| Compound | Space group | Case | Method | Remark | Result |
|---|---|---|---|---|---|
| AlScIn2N4 | Cmmm | - | rMS-RPBEl | - | calculated band gap 0.9 eV |
| B2 MnNi | Pm-3m | +1.5% strain applied along the [111] axis | r²SCAN+rVV10 | - | net moment 2.4 μB/atom |
| ordered Ba0.5Sr0.5 | Cmmm | - | r²SCAN+D3(BJ) | - | volume 59 Å³/atom |
| RbY2TlSe4 | P-6m2 | - | PBEsol | - | static permittivity 15 |
| BaSb2O6 | P4/mmm | (001) biaxial strain, ε = -2% | AM05 | - | calculated band gap 0.0 eV |
| Au4SnIn | Cmmm | - | PBEsol | - | phonon-limited resistivity at 300 K 13 μΩ cm |
| ordered Hf0.5Zr2.5Rh2Cu | I4mm | (110) biaxial strain, ε_∥ = +4.5%, ε_⊥ = 0 | HISS | - | density of states within about 0.4 eV of the Fermi level 0.609 states/eV per atom; energy relative to the unstrained cell 66.05 meV/atom; mean in-plane stress, positive in tension 12.23 GPa |
| Zr2HfBa3O9 | P-3m1 | - | r²SCAN+D3(BJ)-ATM | - | energy of formation -3.7 eV/atom |
| Cu2InGaTe4 | I-42m | +1.5% biaxial strain in the (001) plane, other dimensions held | N12 | - | lowest optical phonon at the zone centre (negative if imaginary) 53.76 cm⁻¹ |
| Au2InZn3 | P-4m2 | - | HSE06 | - | energy of formation -0.2 eV/atom |
| Sc3BrCl2I6 | Cm | - | rVV10 | doubtful | hole mass (harmonic mean over directions) 1.893 m_e |
| H2ScBr5 | P1 | - | HSE06+D3(BJ) | - | calculated smallest direct gap 4.245 eV; shear modulus (Hill average) 10.87 GPa; Young's modulus (Hill average) 25.74 GPa; Poisson's ratio (Hill average) 0.184 |
| SnCaN2O8 | C2/m | - | MACE-MPA-0 (machine-learned potential) | doubtful: the cell is unstable against strain in DFT | shear modulus (Hill average) 40.75 GPa; Young's modulus (Hill average) 105.1 GPa; Poisson's ratio (Hill average) 0.290; longitudinal speed of sound in a polycrystal 6.148 km/s; transverse speed of sound in a polycrystal 3.343 km/s; elastic Debye temperature 485.7 K |
| NaF2 | C2/m | - | HSEsol | - | calculated band gap 2.3 eV |
| Ti3Si | Pm-3n | - | HSE06 | - | volume 15 Å³/atom |
| Ni3Ba2S5 | Cmmm | - | PBEsol | without LO-TO splitting | top optical phonon 411 cm-1 |